First-principles data

MoC (space group P6₃/mmc), (101̄0) slab, 10.0 Å thin film by DFT-PBE -> electronic density of states near the Fermi level (within about 0.2 eV) 0.413 states/eV per atom
Y₄O₄BrCl₃ (space group I4mm) by SevenNet-0 (machine-learned potential) -> Debye temperature (elastic) 275.4 K
Bi₂La (space group Cmce) by PET-MAD-S 1.6 (machine-learned potential) -> heat of formation -0.87 eV atom⁻¹
Ga₃PAsSb (space group P3m1) by DFT-PBE -> bulk modulus 57 GPa
TiMo (space group Cmmm), (100) surface, 9.5 Å film by DFT-PBE -> theoretical electronic band gap 0.00 eV
Sn₂Rb₂O₃ (space group R3̄m) by DFT (LDA) -> theoretical widest band gap in the vicinity of the Fermi level 1.196 eV, theoretical ε(lowest unoccupied) − ε(highest occupied) 1.196 eV
MoNbSSe₃ (space group P3m1), phosphorus atom occupying a sulfur lattice site (P_{S}), substitution level 1/4 by r2SCAN+D3(BJ) -> lattice parameter a 3.364 Å, unit-cell edge length c 12.65 Å, average distance from the dopant site to its 3 nearest neighbors 2.431 Å, volumetric strain based on volume per atom 0.425 %
RuB₂ (space group Pmmn), (100) slab, 7.1 Å thin film by r2SCAN+rVV10 -> electron work function 4.93 eV